{"formula": "Mn10Ge3Si3", "sg": "P-62m", "case": "neutral Mn vacancy (next to 3 Ge, 10 Mn and 2 Si), 32-atom cell, from the pure elements", "xc": "DFT-PBEsol", "E_f [eV]": 0.62}
{"formula": "PbP2O6", "sg": "P21/c", "case": "neutral P vacancy (site 1 of 4), 72-atom cell, from the pure elements", "xc": "r2SCAN+rVV10", "E_f [eV]": 10.93}